* Ca₂Pt₂Cd in Immm: HSE06 hybrid DFT (remark: doubtful: it includes the strain energy of another functional's geometry) heat of formation -0.88 eV per atom
* (101̄1)-oriented Rh₂ZnSn₄ surface in R3̄m, 11.1 Å thick film: r2SCAN+D3(BJ)-ATM surface energy σ 1.03 J/m2
* CoI₃ in R3̄, sheet, 1 monolayer: HSE06 hybrid DFT calculated direct band gap 1.881 eV
* CrRh₃ in Pm3̄m: DFT (PBEsol) volume per atom 13.1 A^3/atom
* V₄N₃, (100) film, about 8 Å thick, with niobium in place of the outermost vanadium: r2SCAN meta-GGA DOS near EF (about ±0.2 eV) 0.653 states/eV per atom
* PdAgS₄ in P2/c: vdW-DF-cx (remark: doubtful: it includes the strain energy of another functional's geometry) heat of formation -0.21 eV per atom
* TmFe2Si2 in I4/mmm, (100) surface, 3.9 Å film: LDA+U magnetization M 0.76 μB per atom
* Pd₁₂Ag₃Ga in P4/mmm, Pt_Ag (site 1 of 2), 1 in every 6 substituted: PET-OMat-S (machine-learned potential) substitution energy 0.02 eV